## ZrCp(NMe2)3 adsorbed on bare C54-TiSi2(001), molecular adsorption, coverage 0.64 nm⁻²
rev-vdW-DF2 results
remark: not checked against measurements; the thin slab distorts; the surface is metastable, as it has a lower form; at best metastable, as a reacted form is lower in r2SCAN+rVV10
adsorption energy (negative if bound): -2.31 eV